Simulation summary

Within HSE06, K3BN2 in R-3c is found to have a calculated Eg (direct) of 2.97 eV and a bandgap calculated with spin–orbit coupling (SOC) of 2.91 eV.